Calculated properties

We ran r2SCAN with semicore states on a Ga atom (bonded to 4 O at 1.81 to 1.87 Å) (the 3rd highest in coupling of 3 such) in amorphous Ga-Zn oxide (Ga:Zn = 2:1) (defect-free, quenched sample 5) (remark: such values missed their lab check; a learned potential made the glass) and found that its ⁷¹Ga quadrupolar coupling constant C_Q is -14.7 MHz.

We ran collision-limit rate theory on CCSD(T)//ωB97X-D3(BJ) on the gas-phase protolysis Mo(OH)3Cl + H2O → Mo(OH)4 + HCl (remark: the same calculation in ωB97M-V missed its lab check on rates; no saddle was found, and the real rate may be far lower) and found that its log10 of an upper limit on the rate constant (cm³ molecule⁻¹ s⁻¹) at 100 °C in the high-pressure limit is -18.9, its log10 of an upper limit on the rate constant (cm³ molecule⁻¹ s⁻¹) at 200 °C in the high-pressure limit is -16.7, its log10 of an upper limit on the rate constant (cm³ molecule⁻¹ s⁻¹) at 300 °C in the high-pressure limit is -15.3 and its log10 of an upper limit on the rate constant (cm³ molecule⁻¹ s⁻¹) at 400 °C in the high-pressure limit is -14.2.

We ran B3LYP-D4/C-PCM on the In-P bond oxidation intermediate of In(OH)2(H2O)-PH2 (cluster model of InP) with H2O2 in aqueous solution (6 further explicit waters, etchant at 1 mol/L, multistep oxidation; at this point: with the bond whole and a new group other than water on the metal) and found that its d(In–P) for the bond to the leaving group is 2.536 angstrom.

When an added Ni atom in a-SiBCN (8% H) (charge +1, Fermi level at mid-gap, mean over cells' lowest sites) is calculated with PBEsol on r2SCAN geometries (remark: not checked against measurements; the glass is a bond-switching model; the guest binds to a flaw of the glass in some cells; charge or spin leaves the guest in some cells; the glass settled further in some cells; this method may prefer other sites), the E_sol (ref. bulk Ni) is 0.70 eV and the solution energy relative to a free Ni atom is -4.76 eV.

We ran ωB97M-V//ωB97X-D3(BJ) on gaseous Fe(CO)4(PMe3) (name: tetracarbonyl(trimethylphosphine)iron) and found that its ΔE_relax (cation, neutral geometry → cation geometry) is -0.83 eV.

We ran a mean-field microkinetic model on rev-vdW-DF2 (worse than guessing on published processes) on thermally activated (plasma-free) ALD of Ti5Si3 on Ti5Si3(0001) exposing both Si and Ti, half-cycles in the order TiCl4, SiH3N(CH3)2 (doses: 10 Pa for 2 s then 100 Pa for 10 s, with 5 s purges) (remark: this model missed its lab check; some by-products' volatility is assumed; no growth of Ti5Si3, with solid SiC favoured; that may be false, as this functional puts deposition too far uphill) and found that its net growth per cycle (GPC) of Si at 300 °C is 0.00 atoms/nm², its net growth per cycle (GPC) of Ti at 300 °C is 0.00 atoms/nm², its net growth per cycle (GPC) of Si at 400 °C is 0.00 atoms/nm² and its net growth per cycle (GPC) of Ti at 400 °C is 0.00 atoms/nm².

When a Ga atom (bonded to 4 O; 3.76 Å from the defect) at an O vacancy (charge 0; the missing O was bonded to 2 In and 2 Zn; nearest metals In at 1.3 Å, Zn at 2.1 Å, In at 2.4 Å, Zn at 3.1 Å and Zn at 3.1 Å) in amorphous mixed oxide of indium, gallium and zinc in the atomic proportions 2:1:3 is calculated with LAK on r2SCAN geometries (remark: such values missed their lab check; a learned potential made the glass; the sign means little, as η is near 1), the ⁷¹Ga quadrupolar coupling constant C_Q is -10.5 MHz.

We ran HISS on a Si dangling bond (backed by three O) near the interface of SiO2 on Si(001) (model 2) (2.6 Å into the amorphous SiO2 from interface 1, total charge 0, reaction: Si-F + H2O → Si-OH + HF) (remark: one path at one site in one model; not checked against measurements) and found that its E_a,fwd is 1.64 eV, its energy of the transition state relative to the final state is 0.92 eV and its E_FS − E_IS is 0.72 eV.

When the second transition state in the aqueous cleavage of the Si-C bond of SiF3-CH2Cl (a cluster model of a low-k film, as made or after a plasma) by OH⁻ (3 further explicit waters, etchant at 1 mol/L, associative path; at this point: Si-O forms) is calculated with B3LYP-D4/C-PCM, the d(Si–C) for the bond to the leaving group is 1.908 angstrom, the imaginary frequency (absolute value) is 67 cm^-1, the forming Si–O bond distance is 2.466 angstrom and the attack angle relative to the bond to the leaving group is 174 deg.

When [NiCl4(H2O)2]⁻ + e⁻ ⇌ [NiCl4(H2O)2]²⁻ (aq) is calculated with PBE0-D3(BJ)/SMD//B3LYP-D4 with no outer waters and a literature proton hydration energy (remark: the same calculation in ωB97M-V/SMD missed its lab check; the method's mean absolute error on like measurements is 0.38 V; a species may have a lower form), the standard electrode potential relative to the standard hydrogen electrode (SHE) is 1.58 V.

We ran CCSD(T)//ωB97X-D3(BJ) on the TaCl3Br⁻ + Cl dissociation channel of electron attachment to an isolated TaCl4Br molecule (remark: not checked against measurements; a ground state's spin is unsure) and found that its thermochemical threshold at 0 K is 1.67 eV.

When H interstitial in amorphous In-Mg-O (In:Mg = 5:1) (mean over sites, Fermi level at the conduction band minimum, against ½H2) is calculated with DD-PBE0 (remark: a learned potential made the glass; not checked against measurements; some of its traps are shallow in r2SCAN, and may ionise in a larger cell), the defect formation energy E^f[X^q] for q = -1 is 0.69 eV.

When an O atom (neighbours Ga at 1.88 Å (which has 5 O), Ga at 1.92 Å (5 O), In at 2.06 Å (5 O)) in amorphous indium gallium oxide with an atomic In:Ga ratio of 1:2 (defect-free, quenched sample 8, 1 eV broadening, energy scale calibrated to ZnO's measured peak) is calculated with r2SCAN with a full core hole (remark: not checked against measurements; a learned potential made the glass), the O K-edge σ_abs at peak 1 of 3 is 1.12 Mb, the O K-edge absorption cross section at the 2nd of 3 peaks is 0.86 Mb and the O K-edge XAS peak height (absolute cross section, 3rd of 3 peaks) is 0.79 Mb.

When nitrogen replacing oxygen in corundum (Al2O3) (net spin 0 μB at charge +3 and 1 μB at charge +2) is calculated with HISS (remark: it has rearranged away from the named sites; a lower electronic state was found; from an extrapolated curve; such barriers missed their lab check, and real ones can be far lower), the E_b,n (classical, CC diagram, q = +3 before capture) is 0.56 eV.

When HI* → H* + I* on CH2CHCH2-precovered Rh(111) (3.0 CH2CHCH2/nm²) (1.01 nm² cell) is calculated with harmonic transition-state theory on optB88-vdW//rev-vdW-DF2 (remark: the same calculation in rev-vdW-DF2 missed its lab check on clean surfaces' barriers; the saddle is mainly another motion than the bond's breaking), the log10 of the reverse rate constant in s⁻¹ at 300 °C, per site at unit coverages is -4.2.

When the etch step (*N)Si(OH)3 + H2O(g) + H2O(g) → *NH + H2O(g) + Si(OH)4(g) (H2O breaking the last Si-N back bond, with a second H2O as the proton's relay; once the site has reacted with 2 H2O) on β-Si3N4(0001) (NH2: 6.0 nm⁻², NH: 6.0 nm⁻²) (1.50 nm² cell) is calculated with HSE06-D3(BJ)//r2SCAN+rVV10 with a ωB97M-V cluster correction (remark: not checked against measurements), the energy change on co-adsorbing the two unreacted molecules (negative means bound) is -1.15 eV, the relative energy of the separated products (separated reactants = 0) is -0.02 eV, the final-state energy relative to the separated reactants (products still adsorbed) is -1.50 eV and the desorption energy E_des of both gas-phase products is 1.49 eV.